Simulation summary

Compound & Symmetry & Method & Remark & ΔH_mix relative to PuZn2 (Fd-3m) and PuGa2 (Fd-3m) [meV per atom] \\
\hline
PuZnGa & Imma & HSE & doubtful: it includes the strain energy of another functional's geometry & -108.7 \\